DFT results

| compound | space group | method | result |
|---|---|---|---|
| SrZn(OH)4·H2O | P-1 | DFT-r2SCAN | size of the Zn NMR quadrupolar coupling CQ 8.12 MHz; position of the highest-frequency peak in the zinc NQR spectrum 2.20 MHz |
| LiLaSiO4 | P21/c | DFT-r2SCAN | size of the La NMR quadrupolar coupling CQ 37.8 MHz; position of the highest-frequency peak in the lanthanum NQR spectrum 8.06 MHz; Si-site Vzz 1.76 ×10²¹ V/m²; asymmetry parameter of the electric field gradient at Si 0.47 |
| K2Ca2USe6 | C2/m | r²SCAN+rVV10 | size of the Ca NMR quadrupolar coupling CQ 0.662 MHz; position of the highest-frequency peak in the calcium NQR spectrum 0.141 MHz; U-site Vzz 2.41 ×10²¹ V/m²; asymmetry parameter of the electric field gradient at U 0.47 |
| CsReCl2F6 | P21/c | DFT-r2SCAN | size of the Re NMR quadrupolar coupling CQ 1429 MHz; position of the highest-frequency peak in the rhenium NQR spectrum 422 MHz; Cl-site Vzz 55.5 ×10²¹ V/m²; asymmetry parameter of the electric field gradient at Cl 0.04; size of the Cl NMR quadrupolar coupling CQ 110 MHz; position of the highest-frequency peak in the chlorine NQR spectrum 54.9 MHz |
| Tl5AsSe4Br2 | Amm2, #38 | r²SCAN+rVV10 | size of the Br NMR quadrupolar coupling CQ 55.0 MHz; position of the highest-frequency peak in the bromine NQR spectrum 27.5 MHz |
| YRh2Zn2 | P4/mbm, #127 | DFT-r2SCAN | size of the Zn NMR quadrupolar coupling CQ 10.6 MHz; position of the highest-frequency peak in the zinc NQR spectrum 3.16 MHz |
| BaAu2GaAl | I-4m2, #119 | DFT-r2SCAN | size of the Ga NMR quadrupolar coupling CQ 7.61 MHz; position of the highest-frequency peak in the gallium NQR spectrum 3.81 MHz; Al-site Vzz -1.01 ×10²¹ V/m²; asymmetry parameter of the electric field gradient at Al 0.00; size of the Al NMR quadrupolar coupling CQ 3.58 MHz; position of the highest-frequency peak in the aluminum NQR spectrum 1.07 MHz |
| CaMgBe2H8 | P-3 | DFT-r2SCAN | size of the Mg NMR quadrupolar coupling CQ 5.27 MHz; position of the highest-frequency peak in the magnesium NQR spectrum 1.58 MHz; Be-site Vzz -0.032 ×10²¹ V/m²; asymmetry parameter of the electric field gradient at Be 0.00; size of the Be NMR quadrupolar coupling CQ 0.041 MHz; position of the highest-frequency peak in the beryllium NQR spectrum 0.021 MHz |
| MgNbMn4 | F-43m | DFT-r2SCAN | size of the Nb NMR quadrupolar coupling CQ 29.9 MHz; position of the highest-frequency peak in the niobium NQR spectrum 4.98 MHz; Mn-site Vzz -3.21 ×10²¹ V/m²; asymmetry parameter of the electric field gradient at Mn 0.67; size of the Mn NMR quadrupolar coupling CQ 25.6 MHz; position of the highest-frequency peak in the manganese NQR spectrum 7.16 MHz |
| HfTi2NiPd3As4 | Pm, #6 | DFT-r2SCAN | size of the Ni NMR quadrupolar coupling CQ 9.48 MHz; position of the highest-frequency peak in the nickel NQR spectrum 5.09 MHz |
| CrSb2 | C2/c, #15 | DFT-r2SCAN | size of the Sb NMR quadrupolar coupling CQ 374 MHz; position of the highest-frequency peak in the antimony NQR spectrum 101 MHz |
| CsTl2Br2Cl | I4/mmm, #139 | r²SCAN+rVV10 | size of the Cl NMR quadrupolar coupling CQ 6.20 MHz; position of the highest-frequency peak in the chlorine NQR spectrum 3.10 MHz |